Computed values

When cubic Sr2InTaO6 (strontium indium tantalum oxide) in Fm-3m (cell parameters taken from Sr2FeTaO6) is calculated with HSE06 hybrid DFT, the average nearest-neighbor distance ⟨d_NN⟩ is 2.116 Å and the ⟨d⟩ from the In site to its 6 NNs is 2.045 Å.
We ran r2SCAN meta-GGA on orthorhombic Ru-Al compound RuAl3 in Cmcm (cell parameters taken from NiAl3) and found that its average nearest-neighbor distance ⟨d_NN⟩ is 2.474 Å and its ⟨d⟩ from the Ru site to its 9 NNs is 2.495 Å.
When tetragonal germanium carbide in P4_2/mnm (cell parameters taken from SiC) is calculated with HSE06 hybrid DFT, the average nearest-neighbor distance ⟨d_NN⟩ is 1.850 Å and the ⟨d⟩ from the Ge site to its 4 NNs is 1.881 Å.
We ran r2SCAN meta-GGA on SrCa2Si in P4/mmm (on the lattice of SrCa2Ga) and found that its average nearest-neighbor distance ⟨d_NN⟩ is 3.316 Å and its ⟨d⟩ from the Si site to its 8 NNs is 3.160 Å.
We ran r2SCAN meta-GGA on tetragonal CsSrH2F in P4/mmm (cell parameters taken from CsCaH2F) and found that its average nearest-neighbor distance ⟨d_NN⟩ is 2.465 Å and its ⟨d⟩ from the Sr site to its 6 NNs is 2.282 Å.
When tetragonal aluminum orthoniobate in I-4m2 ((001) plane strained biaxially by +2%, remaining dimensions unchanged) is calculated with r2SCAN meta-GGA, the average nearest-neighbor distance ⟨d_NN⟩ is 1.946 Å, the shortest Al nearest-neighbour distance is 1.912 Å and the longest Al–X distance (X = first-shell neighbor) is 1.976 Å.
We ran r2SCAN meta-GGA on monoclinic PbSiGe2 in C2/m (cell parameters taken from SnSiGe2) and found that its average nearest-neighbor distance ⟨d_NN⟩ is 2.444 Å and its ⟨d⟩ from the Pb site to its 4 NNs is 2.656 Å.
When trigonal Ba3Ga2WO9 (barium gallium tungsten oxide) in P-3m1 (cell parameters taken from Ba3In2WO9) is calculated with r2SCAN meta-GGA, the average nearest-neighbor distance ⟨d_NN⟩ is 2.150 Å and the ⟨d⟩ from the Ga site to its 6 NNs is 2.155 Å.
When tetragonal Ba-Mg-Al compound BaMgAl3 in I-4m2 (cell parameters taken from BaMgGa3) is calculated with r2SCAN meta-GGA, the average nearest-neighbor distance ⟨d_NN⟩ is 2.845 Å and the average first-shell bond length around the Al site is 2.735 Å.
When hexagonal Hf-Al compound Hf2Al in P-62m (cell parameters taken from Ti2Al) is calculated with r2SCAN meta-GGA, the average nearest-neighbor distance ⟨d_NN⟩ is 2.798 Å and the ⟨d⟩ from the Hf site to its 12 NNs is 2.887 Å.
We ran r2SCAN meta-GGA on hexagonal ScRhGe (scandium rhodium germanide) in P-62m (cell parameters taken from ScCuGe) and found that its average nearest-neighbor distance ⟨d_NN⟩ is 2.598 Å and its ⟨d⟩ from the Rh site to its 12 NNs is 2.823 Å.
When rhombohedral SnSiGe2 in R3m ((0001) plane strained biaxially by +3%, remaining dimensions unchanged) is calculated with GGA-PBEsol, the average nearest-neighbor distance ⟨d_NN⟩ is 2.498 Å, the shortest Sn nearest-neighbour distance is 2.625 Å and the longest Sn–X distance (X = first-shell neighbor) is 2.674 Å.
When β-V2O5 in P21/m (+2.4% biaxial strain in the (001) plane, other dimensions held) is calculated with r²SCAN+D3(BJ), the average nearest-neighbor distance ⟨d_NN⟩ is 1.700 Å, the shortest O nearest-neighbour distance is 1.561 Å and the longest O–X distance (X = first-shell neighbor) is 1.903 Å.
We ran r2SCAN meta-GGA on MnP-type NiSi in Pnma (-3% uniaxial strain along [001], other dimensions held) and found that its average nearest-neighbor distance ⟨d_NN⟩ is 2.251 Å, its shortest Ni nearest-neighbour distance is 2.251 Å and its longest Ni–X distance (X = first-shell neighbor) is 2.653 Å.
We ran r2SCAN meta-GGA on monoclinic cesium bisulfide in P2_1/m ((010) plane strained biaxially by +1%, remaining dimensions unchanged) and found that its average nearest-neighbor distance ⟨d_NN⟩ is 1.979 Å, its shortest S nearest-neighbour distance is 1.344 Å and its longest S–X distance (X = first-shell neighbor) is 1.344 Å.
We ran r2SCAN meta-GGA on α-tellurium(IV) oxide in P4_12_12 (+2.4% strain along [100], no Poisson relaxation) and found that its average nearest-neighbor distance ⟨d_NN⟩ is 1.882 Å, its shortest O nearest-neighbour distance is 1.882 Å and its longest O–X distance (X = first-shell neighbor) is 2.137 Å.
We ran r2SCAN meta-GGA on monoclinic Zn-Al compound Zn3Al in C2/m ((010) plane strained biaxially by +2%, remaining dimensions unchanged) and found that its average nearest-neighbor distance ⟨d_NN⟩ is 2.686 Å, its shortest Zn nearest-neighbour distance is 2.681 Å and its longest Zn–X distance (X = first-shell neighbor) is 2.917 Å.
When triclinic NiTeSe4 in P-1 (cell parameters taken from PtTeSe4) is calculated with rVV10, the average nearest-neighbor distance ⟨d_NN⟩ is 2.551 Å and the ⟨d⟩ from the Ni site to its 6 NNs is 2.501 Å.
When rhombohedral InAl4AsSb4 in R3m (cell parameters taken from InGa4AsSb4) is calculated with r2SCAN meta-GGA, the average nearest-neighbor distance ⟨d_NN⟩ is 2.620 Å and the ⟨d⟩ from the Al site to its 4 NNs is 2.634 Å.
When trigonal AcCuTeO6 in P312 ([11-20], [0001] shear strain component = +2.4%) is calculated with HSE06 hybrid DFT, the average nearest-neighbor distance ⟨d_NN⟩ is 1.987 Å, the shortest O nearest-neighbour distance is 1.916 Å and the longest O–X distance (X = first-shell neighbor) is 1.986 Å.
When hexagonal nickel(IV) oxide in P6_3mc ((0001) plane strained biaxially by +1.5%, remaining dimensions unchanged) is calculated with HSE06+D3, the average nearest-neighbor distance ⟨d_NN⟩ is 1.859 Å, the shortest Ni nearest-neighbour distance is 1.859 Å and the longest Ni–X distance (X = first-shell neighbor) is 1.859 Å.
When CaS2 in I4/mcm (on the lattice of BaS2) is calculated with r2SCAN meta-GGA, the average nearest-neighbor distance ⟨d_NN⟩ is 2.518 Å and the ⟨d⟩ from the Ca site to its 8 NNs is 3.264 Å.
When hexagonal W3Te4 (tungsten telluride) in P6_3/m (cell parameters taken from Nb3Te4) is calculated with r2SCAN meta-GGA, the average nearest-neighbor distance ⟨d_NN⟩ is 2.756 Å and the ⟨d⟩ from the W site to its 8 NNs is 2.858 Å.
We ran r2SCAN meta-GGA on monoclinic RbTlIn2Cl4 (rubidium thallium indium chloride) in P2/m ((010) plane strained biaxially by +3.6%, remaining dimensions unchanged) and found that its average nearest-neighbor distance ⟨d_NN⟩ is 3.278 Å, its shortest In nearest-neighbour distance is 3.257 Å and its longest In–X distance (X = first-shell neighbor) is 3.345 Å.